First-principles data

CaPd₂InGa, (100) slab, ca. 9 Å thick, in the ordered crystal's own setting by HSE12 -> calculated E_g 0.00 eV
tetragonal K₃InBr₄ [I4/mmm, tetragonal] by HSEsol -> calculated E_g 2.88 eV
Sc2CoSiGe [C2/m], (001) surface, 8.3 Å film by LDA -> calculated E_g 0.00 eV
monoclinic PtCu₂Al [C2/m, monoclinic], (010) surface plane, 5.5-Å-thick slab by HSE06 -> calculated E_g 0.00 eV